DFT results

Formula & System & Method & Remark & Result \\
\hline
β-Si$_3$N$_4$(0001) slab with 6.0 NH$_2$ and 6.0 NH surface sites per nm² & reaction Ta-N-H* + Ti(NMe2)4 → Ta-N-Ti(NMe2)3* + HNMe2 (next cycle's ligand exchange; following N-H* + TaCl5 → N-TaCl4* + HCl and then N-TaCl4* + NH3 → N-TaCl3(NH2)* + HCl and then N-TaCl3(NH2)* + NH3 → N-TaCl2(NH2)2* + HCl and then N-TaCl2(NH2)2* + NH3 → N-TaCl(NH2)3* + HCl and then N-TaCl(NH2)3* + NH3 → N-Ta(NH2)4* + HCl; the grafted Ta is bonded to one NH of the surface), cell area 1.50 nm² & r2SCAN+rVV10 & not checked against measurements & E$_{ads}$ before reaction (negative = bound) -0.83 eV; E$_{rxn}$ at the preferred site among those considered (non-interacting reactants to non-interacting products) -0.72 eV \\
α-quartz SiO$_2$(0001), fully dehydroxylated, Si–O–Si bridged & etch step (*O)4Si + HCl(g) → (*O)3SiCl + *OH (HCl breaking the Si-O back bond), cell area 1.44 nm² & HSE06-D3(BJ)//r2SCAN+rVV10 & not checked against measurements & E$_{ads}$ of the reactant (negative if bound) -0.24 eV; product energy relative to the separated reactants -0.52 eV \\
Si(111), with one H on each top Si atom & etch step (*Si)GeBr3 + Br2(g) → *SiBr + GeBr4(g) (Br2 breaking the last Ge-Si back bond), 1.15 nm² cell & r2SCAN+rVV10 & not checked against measurements & E$_{ads}$ of the reactant (negative if bound) -0.39 eV; energy of reaction for infinitely separated reactants and products -1.96 eV \\
otherwise H-covered Ge(110) & reaction Ga(C2H5)3(g) → Ga(C2H5)2* + C2H5* (dissociative adsorption) at two bonded surface atoms (bare Ge and bare Ge), 1.36 nm² cell & r2SCAN+rVV10 & not checked against measurements & reactant adsorption energy (negative if bound) -0.84 eV; reaction energy from separated reactants to product -2.18 eV \\